[r2SCAN] orthorhombic Nb-Cu compound Nb5Cu (Cmmm, No. 65), at the lattice parameters of V5Cu: electronic DOS in a window of about ±0.2 eV centered on the Fermi energy = 0.742 states/eV per atom
[r2SCAN] orthorhombic Ag-La-Y compound AgLaY (Cmcm, No. 63), at the lattice parameters of MgLaY: electronic DOS in a window of about ±0.2 eV centered on the Fermi energy = 1.179 states/eV per atom
[HSE12s] hexagonal Mn3SnGe2 (manganese tin germanide) (P6/mmm, No. 191) (remark: doubtful: it relaxed to a cell whose proportions differ from the given one's by over 8%): electronic DOS in a window of about ±0.2 eV centered on the Fermi energy = 0.296 states/eV per atom, spin polarization near the Fermi level = 22.33 %, maximum spin magnetic moment on a single atom = 4.426 μB
[AM05] monoclinic NiW3B4 (nickel tungsten boride) (Cm, No. 8), +1.8% shear, axes [100] and [010]: electronic DOS in a window of about ±0.2 eV centered on the Fermi energy = 0.374 states/eV per atom
[PBEsol] cubic V-Cu compound V3Cu (Pm-3n, No. 223): electronic DOS in a window of about ±0.2 eV centered on the Fermi energy = 1.616 states/eV per atom, spin polarization near the Fermi level = 13.54 %, modulus of rigidity (Hill average) = 82.65 GPa, VRH Young's modulus = 217.8 GPa, elastic stiffness coefficient c11 = 352.1 GPa, elastic stiffness coefficient c12 = 122.2 GPa
[AM05] Fe2RuZn3 (P4/mmm): electronic DOS in a window of about ±0.2 eV centered on the Fermi energy = 0.723 states/eV per atom, spin polarization near the Fermi level = -49.67 %, maximum spin magnetic moment on a single atom = 2.312 μB
[WC] La4Mg3Ga (R-3m), at 3 GPa: electronic DOS in a window of about ±0.2 eV centered on the Fermi energy = 0.978 states/eV per atom
[LDA] hexagonal Ti-In compound Ti2In (P63/mmc, No. 194): electronic DOS in a window of about ±0.2 eV centered on the Fermi energy = 1.284 states/eV per atom
[r²SCAN+SOC] HfZr2NbN4 (P3m1): electronic DOS in a window of about ±0.2 eV centered on the Fermi energy = 0.361 states/eV per atom
[PBEsol] tetragonal Mo-Cu-Rh compound Mo2CuRh (I4/mmm, No. 139), at the lattice parameters of Mo2IrRh: electronic DOS in a window of about ±0.2 eV centered on the Fermi energy = 1.317 states/eV per atom, mean magnitude of the group velocity on the Fermi surface = 2.816 10⁵ m/s, isotropically averaged Drude plasma energy = 5.585 eV, ab-plane unscreened plasma frequency = 5.912 eV, Drude ħω_p (c-axis component) = 4.863 eV, direction-averaged ρλ = 6.768 10⁻¹⁶ Ω m²
[LDA] cubic Au6SnSb (gold tin antimonide) (Fm-3m, No. 225): electronic DOS in a window of about ±0.2 eV centered on the Fermi energy = 0.350 states/eV per atom
[r²SCAN+SOC] hexagonal In-Cu compound InCu (P63/mmc, No. 194), at 20 GPa: electronic DOS in a window of about ±0.2 eV centered on the Fermi energy = 0.386 states/eV per atom, mean magnitude of the group velocity on the Fermi surface = 11.11 10⁵ m/s
[LDA] cubic BiTe (bismuth monotelluride) (Fm-3m, No. 225): electronic DOS in a window of about ±0.2 eV centered on the Fermi energy = 0.772 states/eV per atom, mean magnitude of the group velocity on the Fermi surface = 12.24 10⁵ m/s
[r²SCAN+D3(BJ)] rhombohedral Ga4AlN2As3 (R3m, No. 160): electronic DOS in a window of about ±0.2 eV centered on the Fermi energy = 0.093 states/eV per atom
[r2SCAN] orthorhombic SnTaGe2 (tin tantalum germanide) (Pmc21, No. 26): electronic DOS in a window of about ±0.2 eV centered on the Fermi energy = 0.433 states/eV per atom
[rev-vdW-DF2] TaSi3C4 (R3m): electronic DOS in a window of about ±0.2 eV centered on the Fermi energy = 0.331 states/eV per atom
[BEEF-vdW] La2Ru2Zn (Immm): electronic DOS in a window of about ±0.2 eV centered on the Fermi energy = 0.605 states/eV per atom
[PBEsol+SOC] tetragonal Ag-Cu compound Ag5Cu (P4/mmm, No. 123): electronic DOS in a window of about ±0.2 eV centered on the Fermi energy = 0.280 states/eV per atom
[HISS] monoclinic Ti2Zr2N3 (titanium zirconium nitride) (C2/m, No. 12), at the lattice parameters of Ti2V2N3: electronic DOS in a window of about ±0.2 eV centered on the Fermi energy = 0.283 states/eV per atom
[rev-vdW-DF2] tetragonal Ti-Au compound Ti3Au (I4/mmm, No. 139): electronic DOS in a window of about ±0.2 eV centered on the Fermi energy = 1.405 states/eV per atom
[r2SCAN] orthorhombic BaSrPt2Ge6 (barium strontium platinum germanide) (Amm2, No. 38), uniaxial [001] strain of -1.5%, laterally clamped: electronic DOS in a window of about ±0.2 eV centered on the Fermi energy = 0.317 states/eV per atom
[HSE06] Co2PtNi2 (C2/m): electronic DOS in a window of about ±0.2 eV centered on the Fermi energy = 0.345 states/eV per atom, spin polarization near the Fermi level = -38.33 %, maximum spin magnetic moment on a single atom = 2.324 μB
[HSE06] TaW3CN3 (Pmm2), on the lattice of VW3CN3: electronic DOS in a window of about ±0.2 eV centered on the Fermi energy = 0.297 states/eV per atom
[HISS] hexagonal HfWCS (P-6m2, No. 187): electronic DOS in a window of about ±0.2 eV centered on the Fermi energy = 0.360 states/eV per atom